Computed values

Hf4NiGe4 (C2/m, no. 12), (110) surface, thickness t = 13.8 Å / hybrid DFT (HSE06) / WF 4.54 eV
Y4SeS2 (R-3m, no. 166), (11-20) surface, thickness t = 7.7 Å / DFT (r2SCAN) / WF 2.78 eV
Ti2WB2 (P4/mbm), (100) surface, 6.0 Å film / DFT (PBEsol) / WF 3.89 eV
zirconium ditelluride (R-3m, no. 166), 2D sheet, 4-layer / DFT-LDA (remark: doubtful) / WF 5.16 eV
Ti4Ta4W3 (C2/m, no. 12), (110) surface, thickness t = 8.9 Å / optPBE-vdW / WF 4.47 eV
Sc2ZrCo3 (P4/mmm, no. 123), (110) surface, thickness t = 8.8 Å / DFT (PBEsol) / WF 3.97 eV
PtNi5 (P4/mmm, no. 123), (101) surface, thickness t = 12.5 Å / hybrid DFT (HSE06) / WF 4.22 eV
AgAuTe (C2/m, no. 12), (001) surface, thickness t = 16.7 Å / DFT (PBEsol) / WF 4.85 eV
La3Bi2S (P-3m1, no. 164), (11-20) surface, thickness t = 8.9 Å / DFT (r2SCAN) (remark: doubtful) / WF 3.22 eV
Sc2Zn3Al (P63/mmc), (10-10) surface, 13.6 Å film / DFT (PBEsol) / WF 3.57 eV
Y2SnC (P6_3/mmc, no. 194), (10-10) surface, thickness t = 9.3 Å / hybrid DFT (HSE06) / WF 2.84 eV
HfRu2Si2 (I4/mmm, no. 139), (100) surface, thickness t = 6.1 Å / hybrid DFT (HSE06) / WF 4.70 eV
Rb2NaP (P6_3/mmc, no. 194), (10-10) surface, thickness t = 18.2 Å / PBEsol+D3 / WF 2.27 eV
ZrTaSi (P4/nmm), (100) surface, 7.6 Å film / DFT (PBEsol) / WF 4.06 eV
Ni2Al5 (C2/c, no. 15), (001) surface, thickness t = 16.5 Å / DFT-LDA / WF 4.60 eV
HfTi3C2N2 (R3m, no. 160), (11-20) surface, thickness t = 7.7 Å / DFT (r2SCAN) / WF 3.32 eV
Ta4Nb5Rh (P4/mmm, no. 123), (101) surface, thickness t = 9.6 Å / DFT (PBEsol) / WF 3.73 eV
HfCo6Si6 (P6/mmm, no. 191), (10-11) surface, thickness t = 7.3 Å / r2SCAN+rVV10 / WF 5.11 eV
SrPd4Si2 (P42/mnm), (001) surface, 7.5 Å film / DFT (r2SCAN) / WF 3.52 eV
FePd6Zn5 (C2/m, no. 12), (100) surface, thickness t = 13.0 Å / BEEF-vdW / WF 4.89 eV
TiCoSn (P6_3/mmc, no. 194), (11-20) surface, thickness t = 8.8 Å / r2SCAN+rVV10 / WF 4.69 eV
Sc3SbSe2 (C2/c), (010) surface, 5.9 Å film / hybrid DFT (HSE06) / WF 3.69 eV
FePt2 (I4/mmm, no. 139), (001) surface, thickness t = 17.0 Å / DFT (PBEsol) / WF 5.27 eV
uranium borocarbide (Cmcm, no. 63), (100) surface, thickness t = 7.2 Å / r2SCAN+SOC / WF 3.40 eV